crystal & symmetry & case & functional & remark & result \\
\hline
SiHCl* -> SiH* + Cl* on PtSi(011) with Si termination, in the b < a < c setting & - & - & rev-vdW-DF2 & not checked against measurements & reaction energy with each species adsorbed separately -0.40 eV \\
WSi2 & I4/mmm & interstitial H & RPBE + defect scattering theory & not checked against measurements; only the initial slope, as a whole at.% may add far less; may not be converged with the cell's size & Tr(Δρ_0)/(3c) (c → 0) 5.92 μΩ cm per at.% \\
amorphous HfO2 on amorphous SiO2 & - & Si atom (bonded to 3 O at 1.65 to 1.68 Å; 1.6 Å from the defect's centre; 3.3 Å into the amorphous SiO2 from the interface) at an O vacancy (charge -1; spin moment 1 μB; 3.1 Å into the amorphous SiO2 from the interface) in a stack & hybrid DFT (HSE06) & one small model of the interface & ground-state intrinsic atomic orbital (IAO) charge on the silicon atom 1.24 e \\
a free-standing (101) film of 5 cation layers cut from tetragonal (P42/nmc) ZrO2 & - & indexed on a 3.6 × 3.6 × 5.2 Å cell, with 1 × (3 O replaced by 2 N) on each face per 45 Å² cell & one-shot HSE06 on r2SCAN+rVV10 orbitals and geometries & not checked against measurements & energy of the parent bulk crystal relative to the bulk monoclinic (P21/c) phase 96.6 meV per cation \\
bare NiSi(010), in the setting Pnma, whose b is the shortest axis & - & surface Ni atom (bonded to 4 Si, and to C and Ni of the adsorbate; 0.3 Å above the adsorbate-free surface's top heavy atom) beside reacted Ni(CO)4 (split into C3NiO3 (on Ni and Si) and CO (on Ni)), coverage 0.89 per nm² & r2SCAN ΔSCF on r2SCAN+rVV10 geometries & its lab check passed, but had no case like this; the thin slab distorts; the surface is metastable, as it has a lower form; other products may be lower & Ni 2p3/2 BE shift from the substrate signal -0.21 eV; ΔBE_initial(Ni 2p3/2) vs. substrate peak -0.27 eV; final-state component of the Ni 2p3/2 CLS (referenced to the substrate line) 0.06 eV \\
gaseous SiH3(CH2tBu) & - & name: (neopentyl)silane & B2GP-PLYP-D3(BJ)//ωB97X-D3(BJ) & not checked against measurements & vertical ionization potential 10.39 eV; IE_ad 9.38 eV \\
reaction Rh(MeCp)(chd)* → Rh(cyclo[CH2CHCHCHCHCH])(MeCp)* + H* on Rh(211) & - & chd: 1,3-cyclohexadiene & RPBE//rev-vdW-DF2 & DFT didn't follow the whole path & activation energy (E_a) relative to the adsorbed reactant state 0.03 eV; E_TS relative to the gas-phase reactant -0.04 eV \\
bare Cu(100) following bromine adsorption, 7.9 × 10¹⁴ cm⁻² Br added & - & 1.01 nm² cell & r2SCAN+rVV10 & from a provisional projection & back-bond strength as mean ICOHP before modification, Cu–Cu bonds that stay intact at surface Cu bonding to 2 added Br -0.91 eV; final-state average ICOHP of the unbroken back bonds to Cu of surface Cu atoms having 2 added Br neighbours -0.83 eV \\
Ga-doped Σ9 (221)[1-10] symmetric tilt grain boundary of fcc Ag & - & substituting on the most open Ag site, one solute atom per 0.76 nm² & DFT (r2SCAN) & this method missed its lab check & energy of the segregated solute minus that of the solute on a substitutional site in bulk Ag -0.08 eV \\
α-cristobalite SiO2(101) with 4.9 single silanols per nm² & - & C atom (in C10H29N4Ta; bonded to 3 H and C; one of 3 alike) of reacted Ta(NtBu)(NMe2)3 (turned into C10H29N4Ta (with H2 from the slab, on O)), coverage 0.61 per nm² & HSE06 ΔSCF on r2SCAN+rVV10 geometries & not checked against measurements; other products may be lower & core-level C 1s binding-energy shift (relative to C bonded to 3 H and C in gaseous Ta(NtBu)(NMe2)3) 0.67 eV \\
decomposition of surface-bound HCOO to surface-bound HCO and oxygen adatom on Mo(110) & - & - & harmonic transition-state theory on RPBE//rev-vdW-DF2 & - & log10 of the rate constant of the forward reaction in s⁻¹ at 200 °C 11.4; log10 of the rate constant of the forward reaction in s⁻¹ at 300 °C 11.7; log10 of the rate constant of the forward reaction in s⁻¹ at 400 °C 12.0; log10 of the reverse reaction rate per site in s⁻¹ at unit coverages and 300 °C -1.5 \\
a-HfO2 slab with 6.7 surface OH per nm² & - & reaction Hacac → acac* + H* (by O-H scission; Hacac = acetylacetone (enol)), 1.19 nm² cell, gas at 10 Pa & transition-state theory on HSE06-D3(BJ)//r2SCAN+rVV10 & r2SCAN+rVV10 missed its lab check on sticking probabilities; one patch of a glass that a learned potential made; with estimated vibrations & log10 k_fwd (k_fwd in s⁻¹, adsorbed reactant) at 250 °C 10.6 \\
t-PbTiO3(001) (space group P4mm) between Ni-terminated NiAl(001) electrodes in short circuit & - & 17 cation planes thick, ending in TiO2, CsCl-type NiAl strained to fit the film, abrupt single-domain model, planes counted from the interface that the polarization points away from & r2SCAN+rVV10 & not checked against measurements & out-of-plane polar cation–anion displacement δ_z in cation plane 7 0.26 Å; out-of-plane polar cation–anion displacement δ_z in cation plane 8 0.34 Å; out-of-plane polar cation–anion displacement δ_z in cation plane 9 0.26 Å; out-of-plane polar cation–anion displacement δ_z in cation plane 10 0.34 Å; out-of-plane polar cation–anion displacement δ_z in cation plane 11 0.26 Å; out-of-plane polar cation–anion displacement δ_z in cation plane 12 0.33 Å \\
Ir(EtCp)(cod) adsorbed on Al/Ir-terminated IrAl(110) precovered with 4.5 Al per nm² & - & 1.79 nm² cell, cod: 1,5-cyclooctadiene & rev-vdW-DF2 & - & minimum bond length from adsorbed-species iridium to surface aluminum 2.45 Å; minimum bond length from adsorbed-species carbon to surface aluminum 2.01 Å; maximum C-C bond length within the adsorbate 1.54 Å; r_max(Ir–C), adsorbate-internal bonds 2.34 Å \\
wet-etch step in which aqueous OH⁻ breaks the Si-H bond of the silicon model cluster Si(SiH3)(OH)2-H & - & 3 further explicit waters, etchant at 1 mol/L, an alternative to the lowest path found, associative path & LC-ωPBE-D3(BJ)/SMD//B3LYP-D4 & this method missed its lab check & maximum Gibbs energy rise from the reactants or any minimum to a later transition state at 25 °C 45.5 kJ mol⁻¹ \\
the reaction (CH3)2NNH2* → N(CH3)2* + NH2* on Hf/N-terminated HfN(100) & - & - & optB88-vdW//rev-vdW-DF2 & the same calculation in rev-vdW-DF2 missed its lab check; the program warned about an electronic state & activation energy (E_a) relative to the adsorbed reactant state 0.20 eV; E_TS relative to the gas-phase reactant -1.33 eV \\